## Mo₂Al in Fmmm
EAM (force field) results
remark: doubtful: it relaxed to a cell whose proportions differ from the given one's by over 8%
lowest optical phonon at the zone centre (negative if imaginary): 87.05 cm⁻¹

## PbSbO₂I in P2₁/m
LDA results
formation energy: -1.25 eV/atom

## CdPbF₆ in R3̄
r2SCAN results
formation energy: -2.11 eV/atom

## SrPt₃Si₂ in P6/mmm, in the unit cell of SrPt₃Ga₂
HSE06 results
calculated band gap: 0.00 eV